Computed values

Crystal  Space group  Case  Theory  Remark  Result
Ru(PhEt)(chd) adsorbed on Ru(0001) precovered with 7.5 NH per nm²  -  1.59 nm² cell, PhEt: ethylbenzene, chd: 1,3-cyclohexadiene  r²SCAN+rVV10//rev-vdW-DF2  the same calculation in rev-vdW-DF2 missed its lab check on clean surfaces  binding energy to the surface (negative if bound) -1.21 eV
the sublimation Al(C7H18N2)H3(s) → Al(C7H18N2)H3(g) (C7H18N2 has SMILES CN(C)CCCN(C)C)  -  chain structure, space group Pbca, 8 formula units per primitive cell  r²SCAN-D4//rev-vdW-DF2  the same calculation in rev-vdW-DF2 missed its lab check on differences between like compounds  static energy of sublimation ΔE_sub, phonons and molecular vibrations excluded 119.5 kJ/mol; estimated sublimation enthalpy ΔH_sub at 298 K (static ΔE_sub − 2RT) 114.5 kJ/mol; D4 vdW part of the vibrationless sublimation energy 45.5 kJ/mol
the gas-phase reaction Ba(OMe)2 → Ba(OMe) + OMe  -  -  a collision-limit estimate on ωB97M(2)//PBE0-D3(BJ)  not checked against measurements  log₁₀ of the upper-bound high-pressure-limit rate coefficient in s⁻¹ at 200 °C -25.5; log₁₀ of the upper-bound high-pressure-limit rate coefficient in s⁻¹ at 300 °C -18.2; log₁₀ of the upper-bound high-pressure-limit rate coefficient in s⁻¹ at 400 °C -13.1
a-InGaO (In:Ga = 2:1)  -  In atom (with a share of the trapped electrons; neighbours O at 2.09, 2.14, 2.17 and 2.37 Å; nearest metal Ga at 2.91 Å; 1.74 Å from the defect) at an O vacancy (charge 0; the missing O was bonded to 1 In and 2 Ga; nearest metals In at 1.7 Å, Ga at 1.8 Å, Ga at 2.5 Å, Ga at 3.3 Å and In at 3.4 Å)  r2SCAN meta-GGA  not checked against measurements; a learned potential made the glass; includes a lasting rearrangement of the glass; with the core hole its sign may differ  ΔEB(In 1s, initial state) with respect to the pristine-film In average 0.38 eV; initial-state contribution to the In 1s binding energy shift, referenced to the same atom with no defect present -0.04 eV
(110)-oriented nickel with a clean surface  -  removal of one surface atom as Ni(g), simulation cell with a 0.68 nm² cross-section parallel to the surface  RPBE//r²SCAN+rVV10  not checked against measurements; an upper bound; its electronic state is in doubt  energy of removal at the most favourable site found, using surface ligands where any are needed 4.45 eV
the gas-phase reaction MoO2(NMe2)2 → MoO2H(NMe2) + MeN=CH2  -  -  transition-state theory on ωB97M-V//PBE0-D3(BJ)  not checked against measurements  log10 of the high-pressure-limit rate constant in s⁻¹ at 200 °C -9.3; log10 of the high-pressure-limit rate constant in s⁻¹ at 300 °C -5.4; log10 of the high-pressure-limit rate constant in s⁻¹ at 400 °C -2.6
solid C6H16Cl2GeN2 (SMILES CN(C)CC[N+](C)(C)[Ge-]([Cl])[Cl])  -  molecular solid, P21/c, 4 f.u. per primitive cell  rev-vdW-DF2  -  crystal density 1.599 g/cm^3; length of the unique-axis lattice vector 15.211 angstrom
1T-hafnium disulfide  P-3m1  Nb substituting for Hf (NbHf)  HSE06 hybrid DFT  this method missed its lab check  highest stable defect charge state 1 e; minimum stable charge state -1 e
clean amorphous Al2O3  -  Cl atom (bonded to Al of the surface) of reacted AlMe2Cl (split into C2H6Al (on Al and O) and Cl (on Al)), coverage = 0.90/nm2  HSE06 ΔSCF on r²SCAN+rVV10 geometries  its lab check passed, but had no case like this; one small patch, and a learned potential made the glass; other products may be lower  Cl 2p3/2 binding energy (referenced to the vacuum level of the adsorbate-free surface, calibrated to one measured line) 204.31 eV
electron-impact ion-pair formation from gas-phase Si2F6 giving SiF3SiF2⁺ and F⁻  -  parent molecule: hexafluorodisilane  CCSD(T)//ωB97X-D3(BJ)  not checked against measurements  thermodynamic threshold energy at 0 K 11.77 eV
amorphous InGaZnO_x (In/Ga/Zn molar ratio 2/1/1)  -  Zn atom (bonded to 4 O; 3.98 Å from the defect) at an O vacancy holding one H (charge +1; as H on metal; the missing O was bonded to 4 In; nearest metals In at 2.0 Å, In at 2.3 Å, In at 2.5 Å, In at 2.7 Å and In at 3.6 Å)  r2SCAN meta-GGA  not checked against measurements; a learned potential made the glass; without the cell's charged background, about 0.2 eV higher per unit of positive charge; with the core hole its sign may differ  ΔEB(Zn 1s, initial state) with respect to the pristine-film Zn average -0.42 eV; initial-state contribution to the Zn 1s binding energy shift, referenced to the same atom with no defect present 0.07 eV
hexagonal MoSi2(10-11) surface (Si-terminated) containing one Al-on-Mo point defect at a depth of 2.4 Å  -  -  BEEF-vdW on rescaled rev-vdW-DF2 geometries  the same calculation in rev-vdW-DF2 missed its lab check on pure metals  reaction energy ΔE for host + Al(s) → Al-substituted host + Mo(s) 2.44 eV; E_seg (vs. equivalent site 4.6 Å deep, negative when this site is preferred) -0.50 eV
low-cristobalite SiO2 (101) facet terminated by single silanols at 4.9/nm²  -  surface O atom (bonded to Si, and to Hf of the adsorbate; 0.4 Å below the adsorbate-free surface's top heavy atom) beside the adsorbed product of the step Hf-O-H* + ZnEt2 → Hf-O-ZnEt* + C2H6 (earlier: HfCl4 binds at O-H and loses Cl as HCl, then H2O replaces the grafted group's Cl with OH, releasing HCl (three times)), coverage = 0.61/nm2  r²SCAN+rVV10  the product may have lower forms  O–Si bond length 1.61 angstrom; r(O_surf–Hf_ads) 1.94 angstrom
F_O in the TiN(001)/m-HfO2(010)/TiN(001) stack  -  in monoclinic HfO2, 4.4 Å from the outermost electrode layer at interface 1, site with 3 Hf nearest neighbours, areal density 9.4×10¹³ cm⁻²  LAK  one site in one model; includes another atom's leaving its site; includes a wider rearrangement of the stack; not checked against measurements  formation energy with EF at the electrode Fermi level, relative to F2 and O2 molecules -2.16 eV
amorphous Al2O3 with an amorphous ZrO2 overlayer  -  O atom (bonded to 1 Al at 1.85 Å and 3 Zr at 2.07 to 2.52 Å; 0.6 Å into the amorphous ZrO2 from the interface) in a stack  HSE06 ΔSCF  atoms' shifts narrowly missed their lab check; one small model of the interface  O 1s chemical shift from the average binding energy in the bulk-like region of the amorphous ZrO2 0.59 eV
vacant Si site near the SiO2/4H-SiC interface, SiO2 on both polar faces  -  0.7 Å into the 4H-SiC from interface 1, the Si face, (0001), of 4H-SiC against SiO2, at a site bonded to 3 C + 1 O  r2SCAN meta-GGA  one site in one model; shallow levels aren't counted; the defect moves or rebonds away from this site; includes a wider rearrangement of the stack  favored charge state with the Fermi energy at the 4H-SiC VBM 2 e; defect charge state with the Fermi level at the conduction band edge of 4H-SiC -3 e
interstitial O in amorphous In-Ga-Zn oxide (In:Ga:Zn = 4:2:3)  -  mean over sites, Fermi level at the conduction band minimum, against ½O2  HSE06 hybrid DFT  a learned potential made the glass; not checked against measurements, and a related check on crystals missed  defect formation energy, q = 0 0.91 eV; defect formation energy, q = -2 -0.65 eV
beta-Ga2O3  C2/m  interstitial O, charge -1, spin 1/2, about Ci symmetry, nucleus: Ga with 5 O at 1.86 to 2.00 Å, 2.0 Å from the atom with the most spin, mean of 2 alike  HSE06 hybrid DFT  this charge is never the stable one; the isotropic part lacks core polarization  Fermi contact term for ⁶⁹Ga -81.0 MHz; ⁶⁹Ga anisotropic hyperfine parameter b (A∥ = a + 2b) -1.41 MHz
missing O atom near the interface of amorphous HfO2 with amorphous InGa3Zn2O8  -  mixed Ga/Hf coordination (2 Ga, 1 Hf), 1.4 Å inside a-InGa3Zn2O8 from interface 1  HSE06 hybrid DFT  one site in one model  integrated spin density in charge state 0 0.00 μ_B; d_min(Ga-Hf) across the vacancy, q = 0 4.53 angstrom
the gas-phase dissociative electron attachment e⁻ + SnCl4(NHMe2) → SnCl4⁻ + HNMe2  -  -  PBE0-D3(BJ)//ωB97X-D3(BJ)  not checked against measurements  thermodynamic threshold energy at 0 K -1.66 eV
cubic diamond (carbon)  -  F substitutional (FC), total magnetic moment 2 μB for q = -1 and 1 μB for q = -2  HISS  such values missed their lab check  lattice relaxation energy in charge state -1, starting from the relaxed structure of charge state -2 0.13 eV; electron–phonon coupling strength (Huang–Rhys factor) in charge state -1, from the geometry of charge state -2 3.2; effective phonon energy ħΩ in charge state -1, along the -1/-2 configuration coordinate 42 meV; lattice relaxation energy in charge state -2, starting from the relaxed structure of charge state -1 0.18 eV; electron–phonon coupling strength (Huang–Rhys factor) in charge state -2, from the geometry of charge state -1 3.3; effective phonon energy ħΩ in charge state -2, along the -1/-2 configuration coordinate 53 meV
second transition state in the aqueous cleavage of the Si-C bond of Si(OSiH3)2(OH)-CH3 (a cluster model of a low-k organosilicate) by OH⁻  -  3 further explicit waters, etchant at 1 mol/L, associative path; at this point: Si-C breaks and H transfer  ωB97M-V/SMD//B3LYP-D4  -  Wiberg bond index of the Si–C bond to the leaving group 0.20; IAO charge on the central Si atom 1.87 e; leaving C atom charge (IAO) -1.04 e
diamond-cubic germanium  Fd-3m  interstitial H (H_i), total magnetic moment 0 μB for q = +1 and 1 μB for q = 0  HSE06 hybrid DFT  one charge is never the lowest (negative U); from an extrapolated curve; such values missed their lab check  lattice relaxation energy in charge state 0, starting from the relaxed structure of charge state +1 0.02 eV; electron–phonon coupling strength (Huang–Rhys factor) in charge state 0, from the geometry of charge state +1 1.3
LaPd2Al3  P6/mmm  crystal structure from r2SCAN  r²SCAN + SOC + Boltzmann transport with a constant mean free path  the same calculation in r2SCAN missed its lab check  low-field ordinary Hall constant at 295 K for a field applied along the a direction (positive if hole-like) 0.254 ×10⁻¹⁰ m³/C; low-field ordinary Hall coefficient RH at 295 K for B ∥ c 1.44 ×10⁻¹⁰ m³/C; 295 K ordinary Hall coeff. (low field, avg. over directions, − for electrons, + for holes) 0.648 ×10⁻¹⁰ m³/C